RPBE gives Heusler GeNi2Zn (remark: not checked against measurements) a total Fermi surface area, summed over both spins of 41.0 Å⁻², a Fermi velocity averaged over the Fermi surface of 5.95 ×10⁵ m/s and an electronic density of states at the Fermi energy, N(EF) of 0.548 states/(eV atom).

DFT-r2SCAN predicts that L12 LaSn3 (Pm-3m) (remark: not checked against measurements; the lattice has imaginary phonons at 295 K in one or more functionals) has a total Fermi surface area, summed over both spins of 32.0 Å⁻², a Fermi velocity averaged over the Fermi surface of 10.1 ×10⁵ m/s and an electronic density of states at the Fermi energy, N(EF) of 0.625 states/(eV atom).

RPBE predicts that CuBe (Pm-3m) (remark: not checked against measurements) has a total Fermi surface area, summed over both spins of 46.6 Å⁻², a Fermi velocity averaged over the Fermi surface of 11.5 ×10⁵ m/s and an electronic density of states at the Fermi energy, N(EF) of 0.253 states/(eV atom).

DFT-r2SCAN gives yuanjiangite (AuSn) (remark: not checked against measurements) a total Fermi surface area, summed over both spins of 27.6 Å⁻², a Fermi velocity averaged over the Fermi surface of 12.6 ×10⁵ m/s and an electronic density of states at the Fermi energy, N(EF) of 0.325 states/(eV atom).

LAK predicts that CaNi2Ge2 (I4/mmm) (remark: not checked against measurements) has a total Fermi surface area, summed over both spins of 31.3 Å⁻², a Fermi velocity averaged over the Fermi surface of 5.69 ×10⁵ m/s and an electronic density of states at the Fermi energy, N(EF) of 0.584 states/(eV atom).

DFT-PBEsol predicts that nickel monoboride (Cmcm) (remark: not checked against measurements) has a total Fermi surface area, summed over both spins of 28.3 Å⁻², a Fermi velocity averaged over the Fermi surface of 5.44 ×10⁵ m/s and an electronic density of states at the Fermi energy, N(EF) of 0.272 states/(eV atom).

RPBE predicts that AlC2Ta3 MAX phase (remark: not checked against measurements) has a total Fermi surface area, summed over both spins of 4.13 Å⁻², a Fermi velocity averaged over the Fermi surface of 4.61 ×10⁵ m/s and an electronic density of states at the Fermi energy, N(EF) of 0.0778 states/(eV atom).

TASK gives epsilon-Cu3Sn (Pmmn) (with the a axis shorter than b) (remark: not checked against measurements) a total Fermi surface area, summed over both spins of 31.3 Å⁻², a Fermi velocity averaged over the Fermi surface of 11.8 ×10⁵ m/s and an electronic density of states at the Fermi energy, N(EF) of 0.237 states/(eV atom).

DFT-HSE06 gives vanadium metal (Im-3m) (remark: not checked against measurements; this method has a lower state, which isn't used) a total Fermi surface area, summed over both spins of 85.2 Å⁻², a Fermi velocity averaged over the Fermi surface of 5.86 ×10⁵ m/s and an electronic density of states at the Fermi energy, N(EF) of 1.31 states/(eV atom).

RPBE predicts that CaNi2P2 (I4/mmm) (remark: not checked against measurements) has a total Fermi surface area, summed over both spins of 24.2 Å⁻², a Fermi velocity averaged over the Fermi surface of 5.09 ×10⁵ m/s and an electronic density of states at the Fermi energy, N(EF) of 0.448 states/(eV atom).

DFT-PBEsol predicts that B2 AlPd (Pm-3m) (remark: not checked against measurements) has a total Fermi surface area, summed over both spins of 38.1 Å⁻², a Fermi velocity averaged over the Fermi surface of 10.8 ×10⁵ m/s and an electronic density of states at the Fermi energy, N(EF) of 0.312 states/(eV atom).

DFT-HSE06 gives L10 CdPt (remark: not checked against measurements) a total Fermi surface area, summed over both spins of 25.8 Å⁻², a Fermi velocity averaged over the Fermi surface of 14.2 ×10⁵ m/s and an electronic density of states at the Fermi energy, N(EF) of 0.204 states/(eV atom).

DFT-HSE06 gives Al2CuMg (Cmcm) (remark: not checked against measurements) a total Fermi surface area, summed over both spins of 25.1 Å⁻², a Fermi velocity averaged over the Fermi surface of 11.8 ×10⁵ m/s and an electronic density of states at the Fermi energy, N(EF) of 0.237 states/(eV atom).

TASK predicts that fluorite-type cobalt disilicide (Fm-3m) (remark: not checked against measurements) has a total Fermi surface area, summed over both spins of 32.7 Å⁻², a Fermi velocity averaged over the Fermi surface of 8.63 ×10⁵ m/s and an electronic density of states at the Fermi energy, N(EF) of 0.303 states/(eV atom).

r2SCAN + spin-orbit coupling predicts that B2V3 (P4/mbm) (remark: not checked against measurements) has a total Fermi surface area, summed over both spins of 22.1 Å⁻², a Fermi velocity averaged over the Fermi surface of 4.66 ×10⁵ m/s and an electronic density of states at the Fermi energy, N(EF) of 0.308 states/(eV atom).

LAK gives L12 TaRh3 (Pm-3m) (remark: not checked against measurements) a total Fermi surface area, summed over both spins of 29.9 Å⁻², a Fermi velocity averaged over the Fermi surface of 6.52 ×10⁵ m/s and an electronic density of states at the Fermi energy, N(EF) of 0.450 states/(eV atom).

RPBE gives Heusler InMgNi2 (remark: not checked against measurements) a total Fermi surface area, summed over both spins of 38.8 Å⁻², a Fermi velocity averaged over the Fermi surface of 6.32 ×10⁵ m/s and an electronic density of states at the Fermi energy, N(EF) of 0.610 states/(eV atom).

r2SCAN + spin-orbit coupling predicts that Ni2ScSi2 (I4/mmm) (remark: not checked against measurements) has a total Fermi surface area, summed over both spins of 33.4 Å⁻², a Fermi velocity averaged over the Fermi surface of 4.84 ×10⁵ m/s and an electronic density of states at the Fermi energy, N(EF) of 0.680 states/(eV atom).

TASK predicts that AuCu3-type Sn3Y (Pm-3m) (remark: not checked against measurements) has a total Fermi surface area, summed over both spins of 33.8 Å⁻², a Fermi velocity averaged over the Fermi surface of 11.8 ×10⁵ m/s and an electronic density of states at the Fermi energy, N(EF) of 0.512 states/(eV atom).

LAK predicts that C54 titanium digermanide (with a the shortest axis and c the longest) (remark: not checked against measurements) has a total Fermi surface area, summed over both spins of 21.7 Å⁻², a Fermi velocity averaged over the Fermi surface of 7.55 ×10⁵ m/s and an electronic density of states at the Fermi energy, N(EF) of 0.321 states/(eV atom).

TASK gives η2-CuAl (C2/m) (remark: not checked against measurements) a total Fermi surface area, summed over both spins of 24.5 Å⁻², a Fermi velocity averaged over the Fermi surface of 12.1 ×10⁵ m/s and an electronic density of states at the Fermi energy, N(EF) of 0.180 states/(eV atom).

r2SCAN (VASP) predicts that LiRhGa2 (Fm-3m) (remark: not checked against measurements) has a total Fermi surface area, summed over both spins of 37.2 Å⁻², a Fermi velocity averaged over the Fermi surface of 9.61 ×10⁵ m/s and an electronic density of states at the Fermi energy, N(EF) of 0.339 states/(eV atom).

LAK gives ScRuSi (Pnma) (remark: not checked against measurements) a total Fermi surface area, summed over both spins of 22.4 Å⁻², a Fermi velocity averaged over the Fermi surface of 3.02 ×10⁵ m/s and an electronic density of states at the Fermi energy, N(EF) of 0.826 states/(eV atom).

r2SCAN + spin-orbit coupling predicts that L10 PtZn (P4/mmm) (remark: not checked against measurements) has a total Fermi surface area, summed over both spins of 27.5 Å⁻², a Fermi velocity averaged over the Fermi surface of 11.9 ×10⁵ m/s and an electronic density of states at the Fermi energy, N(EF) of 0.214 states/(eV atom).